Computed values

According to r²SCAN+D3(BJ), CuBi (space group Pmma) (+1% biaxial strain in the (001) plane) (remark: doubtful) has an electronic density of states near the Fermi level (within about 0.2 eV) of 0.317 states/eV per atom. At the MS-B86bl level, Ba2IrO4 (space group I4/mmm) (+2% biaxial strain in the (001) plane, other dimensions held) shows an electronic density of states near the Fermi level (within about 0.2 eV) of 0.603 states/eV per atom, an E<sub>strain</sub> of 10.47 meV atom⁻¹ and an avg. in-plane stress (+ = tension) of 5.229 GPa. At the MGGAC level, FeSnAl (space group I4mm) (on the lattice of FeGaAl) shows an electronic density of states near the Fermi level (within about 0.2 eV) of 0.135 states/eV per atom, a DOS spin polarization near E<sub>F</sub> of 100 % and a highest spin moment of any atom of 1.227 μB. According to PBEsol+SOC, NiAg<sub>3</sub>O<sub>6</sub> (space group Cmmm) has an electronic density of states near the Fermi level (within about 0.2 eV) of 0.740 states/eV per atom. At the hybrid DFT (HSE06) level, ZrPt6Cu (space group P4/mmm) (at 16 GPa) shows an electronic density of states near the Fermi level (within about 0.2 eV) of 0.558 states/eV per atom. At the SCAN level, GaSnBi (space group I4mm) (+1% biaxial strain in the (100) plane) shows an electronic density of states near the Fermi level (within about 0.2 eV) of 0.493 states/eV per atom and a mean magnitude of the group velocity on the Fermi surface of 11.13 10⁵ m/s. At the r²SCAN+SOC level, Pb<sub>3</sub>NiN<sub>2</sub>O (space group P4/mmm) shows an electronic density of states near the Fermi level (within about 0.2 eV) of 0.433 states/eV per atom, a highest spin moment of any atom of 0.771 μB and a maximum absolute m<sub>orb</sub> over all atomic sites of 0.021 μB. According to DFT (LDA), NiSiP2 (space group P-4m2) (+1% biaxial strain in the (001) plane) has an electronic density of states near the Fermi level (within about 0.2 eV) of 0.413 states/eV per atom, a mean magnitude of the group velocity on the Fermi surface of 5.384 10⁵ m/s, an E<sub>strain</sub> of 1.012 meV atom⁻¹ and an avg. in-plane stress (+ = tension) of 0.869 GPa. At the MS-B86bl level, Bi3Se4 (space group R-3m) (at 1 GPa) shows an electronic density of states near the Fermi level (within about 0.2 eV) of 0.390 states/eV per atom. According to hybrid DFT (HSE06), Ba<sub>4</sub>PtSeI<sub>2</sub> (space group P2/m) (on the lattice of Ba4PtSI2) has an electronic density of states near the Fermi level (within about 0.2 eV) of 0.443 states/eV per atom. At the DFT (r2SCAN) level, Fe2MnPd (space group Fm-3m) shows an electronic density of states near the Fermi level (within about 0.2 eV) of 0.887 states/eV per atom, a mean magnitude of the group velocity on the Fermi surface of 3.164 10⁵ m/s, a DOS spin polarization near E<sub>F</sub> of -67.66 % and a highest spin moment of any atom of 3.545 μB. At the DFT (PBEsol) level, Ir<sub>3</sub>RhAl<sub>4</sub> (space group P2/m) shows an electronic density of states near the Fermi level (within about 0.2 eV) of 0.522 states/eV per atom. According to hybrid DFT (HSE06), SrPd5Ga2 (space group Immm) (-2.4% biaxial strain in the (100) plane) has an electronic density of states near the Fermi level (within about 0.2 eV) of 0.218 states/eV per atom, an E<sub>strain</sub> of 12.01 meV atom⁻¹ and an avg. in-plane stress (+ = tension) of -4.638 GPa. At the DFT (PBEsol) level, Mn<sub>2</sub>Al<sub>3</sub>Ga<sub>3</sub> (space group C222) (-1.2% biaxial strain in the (001) plane) shows an electronic density of states near the Fermi level (within about 0.2 eV) of 0.383 states/eV per atom, a DOS spin polarization near E<sub>F</sub> of 30.39 %, a highest spin moment of any atom of 1.902 μB and an avg. in-plane stress (+ = tension) of -3.125 GPa. According to GAM, Pb<sub>2</sub>SiC (space group R3m) (at 1 GPa) has an electronic density of states near the Fermi level (within about 0.2 eV) of 0.291 states/eV per atom. According to rev-vdW-DF2, 1T-NbS<sub>2</sub> has an electronic density of states near the Fermi level (within about 0.2 eV) of 0.575 states/eV per atom, a mean magnitude of the group velocity on the Fermi surface of 4.597 10⁵ m/s and a relative energy E<sub>rel</sub> (reference: R3m structure) of 20.87 meV atom⁻¹. According to hybrid DFT (HSE06), Ir<sub>2</sub>Ni (space group P-3m1) (-0.75% biaxial strain in the (11-20) plane) has an electronic density of states near the Fermi level (within about 0.2 eV) of 0.705 states/eV per atom, a mean magnitude of the group velocity on the Fermi surface of 6.367 10⁵ m/s, an E<sub>strain</sub> of 3.196 meV atom⁻¹ and an avg. in-plane stress (+ = tension) of -5.385 GPa. According to DFT (PBEsol), CoCuAl<sub>3</sub> (space group I4mm) has an electronic density of states near the Fermi level (within about 0.2 eV) of 0.523 states/eV per atom. According to DFT (PBEsol), Y<sub>2</sub>Ir<sub>6</sub>Al (space group C2/m) (on the lattice of Y2Pt6Al) has an electronic density of states near the Fermi level (within about 0.2 eV) of 0.744 states/eV per atom. At the GAM level, TaW2S6 (space group Cm) (+0.8% uniaxial strain along [010]) shows an electronic density of states near the Fermi level (within about 0.2 eV) of 0.301 states/eV per atom. According to DFT (r2SCAN), BaSrIrMg (space group R3m) (-1.2% biaxial strain in the (0001) plane) has an electronic density of states near the Fermi level (within about 0.2 eV) of 0.756 states/eV per atom, an E<sub>strain</sub> of 2.834 meV atom⁻¹ and an avg. in-plane stress (+ = tension) of -0.979 GPa. According to DFT (PBEsol), VPd<sub>3</sub> (space group Pm-3m) (+4.5% uniaxial strain along [001]) has an electronic density of states near the Fermi level (within about 0.2 eV) of 1.162 states/eV per atom, a mean magnitude of the group velocity on the Fermi surface of 2.131 10⁵ m/s, a DOS spin polarization near E<sub>F</sub> of 86.89 %, a highest spin moment of any atom of 1.321 μB, an E<sub>strain</sub> of 15.43 meV atom⁻¹ and a uniaxial tensile stress (negative in compression) of 7.923 GPa. According to DFT (r2SCAN), NbPt2Ni (space group I4/mmm) (on the lattice of HfPt2Ni) has an electronic density of states near the Fermi level (within about 0.2 eV) of 0.485 states/eV per atom, a mean magnitude of the group velocity on the Fermi surface of 4.322 10⁵ m/s, a G<sub>H</sub> of 98.12 GPa, an aggregate Young's modulus Y (VRH) of 255.2 GPa, an elastic modulus C<sub>11</sub> of 296.0 GPa and an elastic modulus C<sub>12</sub> of 165.7 GPa. At the DFT (PBEsol) level, tetragonal CeCu₂Pb₂ (space group I4/mmm, No. 139) (remark: doubtful) shows an electronic density of states near the Fermi level (within about 0.2 eV) of 2.178 states/eV per atom.